Simulation summary

formula & case & functional & remark & Gibbs energy rise at 25 °C (between the two points that set ωB97M-V's barrier) [kJ/mol] \\
\hline
aqueous cleavage of the Si-O bond of Si(OH)3-OSO2OH (a cluster model of SiO2 in sulfuric acid) by water (helped by H3PO4) & 3 additional explicit water molecules, 1 M etchant, associative mechanism & B3LYP-D4/C-PCM & this method missed its lab check & 51.9 \\
water attack facilitated by H3PO4(aq) on the SiN_x model cluster Si(NH2)3-N(SiH3)2 with rupture of the Si–N bond & 3 additional explicit water molecules, 1 M etchant, associative mechanism & B3LYP-D4/C-PCM & this method missed its lab check; probably overstates the barrier, as another protonated group would leave first; ωB97M-V's Si-N barriers are far below those from measured etch rates & 83.5 \\
oxidation by aqueous H2O2 of the Si–Si bond in silicon modeled as a Si(SiH3)2(OH)–SiH3 cluster & no further explicit waters, etchant at 1 mol/L, one-step oxidation & B3LYP-D4/C-PCM & this method missed its lab check; a closed shell was kept, though an open one is lower & 122.4 \\
GeH(GeH3)2-GeH3 + HF reaction in water (Ge-Ge cleavage, Ge cluster model) & 3 additional explicit water molecules, 1 M etchant, direct pathway without adduct formation & B3LYP-D4/C-PCM & this method missed its lab check; ωB97M-V's barriers for Ge and SiGe are far above those from measured etch rates & 172.0 \\
attack of HF(aq) that breaks the Si–N bond of Si(NHSiH3)2(NH2)-NHSiH3 (a cluster representing silicon nitride) & 3 additional explicit water molecules, 1 M etchant, associative mechanism & B3LYP-D4/C-PCM & this method missed its lab check; probably overstates the barrier, as another protonated group would leave first; ωB97M-V's Si-N barriers are far below those from measured etch rates & 60.6 \\
aqueous cleavage of the Si-H bond of SiH-H on an edge of a ten-atom cage cut from silicon and capped with H, as on a (100) face (a cluster model of silicon) by HF & 3 additional explicit water molecules, 1 M etchant, associative mechanism & B3LYP-D4/C-PCM & this method missed its lab check & 99.8 \\
water-induced Ga–N bond scission in aqueous Ga(OH)2(H2O)-NH2 (a molecular model of GaN) & hydrolysis in pure water, 3 additional explicit water molecules & B3LYP-D4/C-PCM & this method missed its lab check; the metal has fewer neighbors than in many solids, so may react far more easily than its film; the metal may hold too few waters; ωB97M-V's barriers on metals are below measured ones & 44.8 \\
the aqueous cleavage of the Si-O bond of Si(OH)2F-OSi(OH)3 (a cluster model of SiO2) by NH2O⁻ & 3 further explicit waters, etchant at 1 mol/L, associative path & B3LYP-D4/C-PCM & this method missed its lab check & 51.0 \\